First-principles data

[CCSD(T) with measured sublimation enthalpies] reaction Ir(cod)Cp(g) + 5/11 (CH3)3CNH2(g) → Ir(s) + 1.795 cod(g) + 5/11 HCN(g), cod: 1,5-cyclooctadiene: heat of reaction at 298 K (ΔH) = 1.03 eV
[ωB97M(2) with measured sublimation enthalpies] reaction Rh(CH2CHCHCH2)Cp(g) + 18 HCOOH(g) → Rh(s) + 27 CO(g) + 29/2 H2(g) + 9 H2O(g) (remark: the same calculation in ωB97M-V missed its lab check): heat of reaction at 298 K (ΔH) = 15.25 eV